Calculated properties

crystal, symmetry, theory, result
Fe3Au2, "P4/mmm, no. 123", rev-vdW-DF2, density of states within about 0.2 eV of the Fermi energy 1.036 states/eV per atom; spin polarization near the Fermi level -58.12 %; maximum spin magnetic moment on a single atom 2.802 Bohr magnetons
W2CrMn3, R-3m, PET-OMat-S (machine-learned potential), min. optical phonon freq. at Γ (imag. as negative) 123.0 cm^-1
InSbO2, "R-3m, no. 166", DFT (PBEsol), elastic Debye temperature θD 335.1 K
InNF, "C2/m, no. 12", r²SCAN+rVV10, harmonic average of the effective mass of holes over crystal directions 1.340 m_e